{"formula": "N4NbTi3", "sg": "P3m1", "xc": "linear response in r2SCAN", "electron-phonon coupling λ": 0.68}
{"formula": "C2NNbTi2", "sg": "P-3m1", "case": "spin-orbit: if heavy", "xc": "linear response in r2SCAN", "electron-phonon coupling λ": 0.59}
{"formula": "In3S4", "sg": "Fd-3m", "xc": "linear response in PBEsol", "electron-phonon coupling λ": 1.20}
{"formula": "Ti3TaS6", "sg": "R-3", "xc": "linear response in r2SCAN", "electron-phonon coupling λ": 0.91}
{"formula": "C5HfTa5", "sg": "C2/m", "xc": "linear response in r2SCAN", "electron-phonon coupling λ": 0.45}
{"formula": "N4OTi5", "sg": "P63/mmc", "xc": "linear response in r2SCAN", "electron-phonon coupling λ": 0.81}
{"formula": "AlB12Mg3Ti2", "sg": "P6mm", "case": "spin-orbit: if heavy", "xc": "linear response in r2SCAN", "electron-phonon coupling λ": 0.35}
{"formula": "NaPd2Te3", "sg": "R3m", "xc": "linear response in r2SCAN", "electron-phonon coupling λ": 0.67}
{"formula": "BBe2Sc", "sg": "Cmcm", "case": "spin-orbit: if heavy", "xc": "linear response in r2SCAN", "electron-phonon coupling λ": 0.46}
{"formula": "Al7Li", "sg": "P4/mmm", "xc": "linear response in r2SCAN", "electron-phonon coupling λ": 0.42}
{"formula": "Ba3Ga2Ge4", "sg": "P31m", "xc": "linear response in r2SCAN", "electron-phonon coupling λ": 1.03}
{"formula": "B2CNi2Sc", "sg": "I4/mmm", "xc": "linear response in r2SCAN", "electron-phonon coupling λ": 1.30}
{"formula": "YZr2N3", "sg": "P4/mmm", "case": "spin-orbit: if heavy", "xc": "linear response in r2SCAN", "electron-phonon coupling λ": 0.81}
{"formula": "Hf3N6TaTi2", "sg": "Cm", "xc": "linear response in r2SCAN", "electron-phonon coupling λ": 0.91}
{"formula": "ZnZr3", "sg": "Pm-3n", "case": "spin-orbit: if heavy", "xc": "linear response in r2SCAN", "electron-phonon coupling λ": 0.67}
{"formula": "RhGa3", "sg": "Cmcm", "case": "spin-orbit: if heavy", "xc": "linear response in r2SCAN", "electron-phonon coupling λ": 0.58}
{"formula": "GeS4Sc5", "sg": "I4/m", "xc": "linear response in r2SCAN", "electron-phonon coupling λ": 0.40}
{"formula": "YCBr", "sg": "C2/m", "case": "spin-orbit: if heavy", "xc": "linear response in r2SCAN", "electron-phonon coupling λ": 0.72}
{"formula": "ScTiNi2", "sg": "P4/mmm", "case": "spin-orbit: if heavy", "xc": "linear response in r2SCAN", "electron-phonon coupling λ": 0.75}
{"formula": "HfNb6Mo5", "sg": "P3m1", "xc": "linear response in r2SCAN", "electron-phonon coupling λ": 0.68}
{"formula": "B6C6LiMgNa2", "sg": "P312", "xc": "linear response in PBEsol", "electron-phonon coupling λ": 0.75}
{"formula": "BaGe3Zn", "sg": "I4mm", "xc": "linear response in r2SCAN", "electron-phonon coupling λ": 0.59}
{"formula": "Sc3Zr4Tc16Zn", "sg": "P3m1", "case": "spin-orbit: if heavy", "xc": "linear response in r2SCAN", "electron-phonon coupling λ": 1.37}
{"formula": "As3La4", "sg": "I-43d", "xc": "linear response in r2SCAN", "electron-phonon coupling λ": 0.88}